DFT results

In2B2N3P (space group P3m1) by PET-OMat-S (machine-learned potential) => atomic volume 13 Å3/atom
LaBiAl2O6 (space group No. 121), pressure: 1.5 GPa by DFT-PBE => atomic volume 11 Å3/atom